First-principles data

According to HSE06+D3(BJ), an O vacancy near the interface of an amorphous Al<sub>2</sub>O<sub>3</sub> layer on a WSe<sub>2</sub> monolayer (interface 1, depth 1.7 Å into a-Al<sub>2</sub>O<sub>3</sub>, 3 aluminum neighbors) (remark: one site in one model; a metastable level; not converged with the cell's size; a lower structure may be missing; this method missed its lab check) has a defect level (+2/+1) above the valence band edge of monolayer WSe<sub>2</sub> of 0.37 eV, an E<sub>CBM</sub>(monolayer WSe<sub>2</sub>) − ε(+2/+1) of 1.38 eV, an ε(+2/+1) − E<sub>VBM</sub>, a-Al<sub>2</sub>O<sub>3</sub> of 2.75 eV and an energy from the +2/+1 transition level up to the amorphous Al<sub>2</sub>O<sub>3</sub> CBM of 2.68 eV.